With r²SCAN, we obtain for tetragonal NbTi₃N₄ (I4/mmm) a calculated electronic band gap of 0.00 eV.

Calculations on tetragonal AlIr₂NbSr (I4̄m2) with PBEsol+SOC yield a calculated electronic band gap of 0.00 eV.